Computed values

* α-quartz SiO2 (space group P3221), aluminum on the silicon site neighboring fluorine at an interstitial site, charge +1, spin 1/2, about C1 symmetry, nucleus: O with 1 Si at 1.66 Å and 1 Al at 1.74 Å, with the most spin: HSE (remark: a lower, rearranged state exists; HSE06, which gave the structure, may spread the hole too far) ¹⁷O principal hyperfine coupling constant (smallest in magnitude) 50.0 MHz, ¹⁷O principal hyperfine coupling constant (middle by magnitude) 50.8 MHz, principal component of A(¹⁷O) with the largest absolute value -205 MHz, core-polarization contribution to the ¹⁷O isotropic hyperfine coupling constant 71.5 MHz